First-principles data

| Formula | Space group | Method | Electronic DOS at the Fermi energy [per eV per atom] |
|---|---|---|---|
| LaCaBa2S4 | P2/m | r2SCAN+rVV10 | 0.25 |
| Ga3Ir4ZrCa2 | P-4m2 | r2SCAN | 0.55 |